A lanthanum substitutional on strontium in W2Sr3O9 [C2/c] (Wyckoff position 4e at (0, 0.24, 0.25)) was studied in r²SCAN with HSE06 band edges (remark: further charges may be stable), where its (1+/0) charge transition level above the VBM equals 3.71 eV and its (1+/0) charge transition level below the CBM equals 0.59 eV.